Task: estimate the r²SCAN+rVV10 result for Si-for-S substitution in a freestanding 2H-phase MoS$_{2}$ monolayer (remark: not checked against measurements).
Answer: formation energy when neutral (from diamond-structure Si and α-S) 3.76 eV

Q: What does r²SCAN+rVV10 give for substitutional Cl at one S site next to a vacant S site in the same S plane of freestanding single-layer 2H-WS$_{2}$ (remark: not checked against measurements)?
A: The formation energy in the neutral charge state with gas-phase Cl$_{2}$ and α-S as references is 4.05 eV.

Task: estimate the rev-vdW-DF2 result for substitutional Ta on the W site next to Se vacancy in freestanding 2H-WSe$_{2}$ monolayer (remark: a carrier spreads over the cell; not checked against measurements).
Answer: formation energy when neutral (from bcc Ta, bcc W and solid Se) 2.02 eV